The 155Gd Mössbauer spectrum of GdZnSbO (space group P4/nmm, No. 129) was studied in DFT (r2SCAN), where its Gd Mössbauer isomer shift with respect to a source in SmPd3 equals 0.56 mm/s, its Gd quadrupole coupling constant equals 8.17 mm/s, its main component Vzz of the EFG tensor at Gd equals 18.6 ×10²¹ V/m² and its quadrupole asymmetry parameter for gadolinium equals 0.00. Ag5Te4 (space group I4/m) was studied in DFT (r2SCAN), where its mean Bader effective charge QB of Ag equals 0.17 e and its mean Bader effective charge QB of Te equals -0.21 e. Cr3MnB4 (space group Pmm2, No. 25) was studied in DFT (r2SCAN), where its 3d-projected electron count per Cr site in the occupied bands equals 5.1, its centre of gravity of the occupied Cr 3d states with respect to the Fermi energy equals -2.83 eV, its 3d-projected electron count per Mn site in the occupied bands equals 5.7, its centre of gravity of the occupied Mn 3d states with respect to the Fermi energy equals -2.90 eV, its 2p-projected electron count per B site in the occupied bands equals 2.6 and its centre of gravity of the occupied B 2p states with respect to the Fermi energy equals -5.32 eV. OsSi2 (space group C2/m) was studied in DFT (r2SCAN), where its Os-5d N(EF) per eV per Os atom equals 0.12 and its Si-3p N(EF) per eV per Si atom equals 0.056. K2AgYCl6 (space group P2_1/c, No. 14) was studied in r2SCAN+rVV10, where its barycentre of the filled part of the Cl 3p band referenced to the valence band edge Ev equals -2.28 eV. Within DFT (r2SCAN), La2ZnSi3 (space group Fmmm, No. 69) is found to have a B0 of 88 GPa. Within r2SCAN+rVV10, C8H9BO5 (space group P-1) is found to have a formation energy per atom of -0.59 eV per atom. Within DFT (r2SCAN), FePd8Au2 (space group C2/m, No. 12) is found to have a net magnetization of 0.52 μB per atom. Within r2SCAN shifted to the HSE06 gap, MgCuP (space group Pnma, No. 62) is found to have a static index of refraction (electronic only) of 3.54, an optical dielectric constant of 12.6, an index of refraction at 589 nm of 4.26, a double refraction at long wavelengths of 0.084, a Δn at 589 nm of 0.429 and a photon energy hν at the 1 per micron onset of direct absorption of 1.61 eV. Within DFT (r2SCAN), Ag2Cr3NbS8 (space group P222_1, No. 17) is found to have an energy above the convex hull of 10 meV/atom, an atomization energy per atom of 4.17 eV per atom and a density of 4.43 g/cc. Ti2NbGe6 (space group C222) was studied in DFT (r2SCAN), where its calculated energy band gap equals 0.00 eV. MgVFe4 (space group F-43m, No. 216) was studied in DFT (r2SCAN) (remark: metallic, and in good metals electrons carry most of the heat), where its Pugh's ductility index (B/G) equals 1.48, its speed of longitudinal sound waves equals 6.12 km/s, its shear sound velocity equals 3.65 km/s, its mean sound velocity vm equals 4.04 km/s, its ΘD equals 506 K and its minimum lattice thermal conductivity equals 1.3 W/(m·K). RaAc2PtO5 (space group P4/mbm, No. 127) was studied in DFT (r2SCAN), where its average atomic basin volume of radium from Bader analysis equals 27.2 Å³, its average atomic basin volume of platinum from Bader analysis equals 19.9 Å³, its average atomic basin volume of actinium from Bader analysis equals 20.1 Å³ and its average atomic basin volume of oxygen from Bader analysis equals 13.5 Å³. Within r2SCAN+rVV10, CuTe (space group P-3m1, No. 164) is found to have a Cu–Te nearest-neighbor distance of 2.57 Å. FePtSbO6 (space group P-31c, No. 163) was studied in r2SCAN+U, where its Fe-projected spin moment magnitude from a calculation with spin-orbit coupling equals 4.05 Bohr magnetons. CsNpRuS3 (space group P2_1/m, No. 11) was studied in r2SCAN+rVV10, where its Ru–S nearest-neighbor distance equals 2.30 Å, its Np–S nearest-neighbor distance equals 2.72 Å and its Cs–S nearest-neighbor distance equals 3.48 Å.